formula, case, method, remark, thermodynamic threshold energy at 0 K [eV]
the gas-phase dissociative electron attachment e⁻ + Ir(hfac)(CO) → Ir(hfac)⁻ + CO, hfac: hexafluoroacetylacetonato, B2GP-PLYP-D3(BJ)//ωB97X-D3(BJ), not checked against measurements, 1.63
gas-phase dissociative electron attachment e⁻ + InCl2(dmae) → InCl2 + dmae⁻, dmae: 2-dimethylaminoethoxo, r²SCAN-D4//ωB97X-D3(BJ), not checked against measurements, 2.07